Computed values

formula; space group; functional; remark; alloy formation enthalpy from the R3m parent compounds CdAlBiTe and CdGaBiTe [meV per atom]
Cd3Al2GaBi3Te3; Cm; AM05; doubtful: it includes the strain energy of another functional's geometry; 1.127